Within DD-PBE0, diffusion of the B interstitial or interstitialcy along the Σ3 (112)[1-10] symmetric tilt grain boundary in diamond-cubic Si (charge state q = 0) (remark: not checked against measurements; a filled level lies in the conduction band, so the defect's own charge may not be the cell's; its electronic state is unsure) is found to have a minimum migration barrier over directions, relative to the bulk value of 0.73 eV and a migration barrier in the easiest direction minus the bulk's, plus the segregation energy of -0.43 eV.
Within r2SCAN, diffusion of the pair of substitutional Cl and a vacancy on N sites along the (11-22) twin boundary in WC-type TaN (remark: not checked against measurements; not relaxed in its magnetic state) is found to have a minimum migration barrier over directions, relative to the bulk value of -0.99 eV and a migration barrier in the easiest direction minus the bulk's, plus the segregation energy of -6.19 eV.